Ba3Au4Ga4 [Immm]
functional: DFT-r2SCAN
reflectance (λ = 450 nm): 57 %
reflectance (λ = 550 nm): 59 %
reflectance (λ = 633 nm): 62 %
reflectance (λ = 650 nm): 62 %

MgTi2Sn [P4/mmm, tetragonal]
functional: DFT-r2SCAN
reflectance (λ = 450 nm): 46 %
reflectance (λ = 550 nm): 49 %
reflectance (λ = 633 nm): 52 %
reflectance (λ = 650 nm): 52 %